## tetragonal TaIr5Al4 (P4/mmm, No. 123), substitutional Nb impurity at the Ta site, substituted fraction x = 1/4
r2SCAN results
cell parameter a: 2.938 Å
lattice parameter c: 16.06 Å
⟨d⟩ from the doped site to its 12 NNs: 2.866 Å
relative change in volume per atom: 0.041 %